Calculated properties

baddeleyite-type hafnia, silicon-zirconium pair (Si_Hf–Zr_Hf), charge +1, spin 1/2, about C1 symmetry, nucleus: Si with 5 O at 1.70 to 1.89 Å, part of the defect, 2.76 Å from the atom with the most spin by HSE06 hybrid DFT (remark: the isotropic part lacks core polarization) -> isotropic part of the ²⁹Si hyperfine tensor 16.1 MHz, axial component b of the ²⁹Si hyperfine tensor (A∥ = a + 2b) -0.50 MHz
silicon, bismuth-silicon pair (Bi_Si–Si_i), charge 0, spin 1/2, about Cs symmetry, nucleus: Si with 4 Si at 2.35 to 2.43 Å, 3.24 Å from the atom with the most spin, mean of 2 alike by HSE06 hybrid DFT (remark: the isotropic part lacks core polarization) -> isotropic part of the ²⁹Si hyperfine tensor -78.1 MHz, axial component b of the ²⁹Si hyperfine tensor (A∥ = a + 2b) -1.62 MHz
4H-silicon carbide, iridium substitutional on silicon (Ir_Si), 4H polytype, charge 0, spin 1/2, on the hexagonal site of Si, about Cs symmetry, nucleus: Si with 4 C at 1.88 to 1.90 Å, 3.1 Å from the atom with the most spin, mean of 2 alike by DD-PBE0 on HSE06 geometries (remark: the isotropic part lacks core polarization) -> isotropic part of the ²⁹Si hyperfine tensor -12.2 MHz, axial component b of the ²⁹Si hyperfine tensor (A∥ = a + 2b) -0.79 MHz
beta-Si3N4 (space group P63/m), Re on Si's site, charge 0, spin 1/2, about Cs symmetry, nucleus: Si with 4 N at 1.72 to 1.74 Å, 3.31 Å from the atom with the most spin, mean of 2 alike by DD-PBE0 on HSE06 geometries (remark: the isotropic part lacks core polarization) -> isotropic part of the ²⁹Si hyperfine tensor -29.9 MHz, axial component b of the ²⁹Si hyperfine tensor (A∥ = a + 2b) -1.92 MHz
zinc-blende Si0.5Ge0.5, silver substitutional on silicon (Ag_Si), an ordered alloy, charge +1, spin 1, about Cs symmetry, nucleus: Si with 4 Ge at 2.37 to 2.40 Å, 4.72 Å from the atom with the most spin, mean of 2 alike by HSE06 hybrid DFT (remark: the isotropic part lacks core polarization) -> isotropic part of the ²⁹Si hyperfine tensor -1.65 MHz, axial component b of the ²⁹Si hyperfine tensor (A∥ = a + 2b) -2.11 MHz
quartz (silicon dioxide) (space group #154), carbon-lithium pair (C_Si–Li_i), charge 0, spin 1/2, about C1 symmetry, nucleus: Si with 4 O at 1.61 to 1.62 Å, 2.92 Å from the atom with the most spin by r2SCAN on HSE06 geometries (remark: the isotropic part lacks core polarization) -> isotropic part of the ²⁹Si hyperfine tensor -14.3 MHz, axial component b of the ²⁹Si hyperfine tensor (A∥ = a + 2b) -2.33 MHz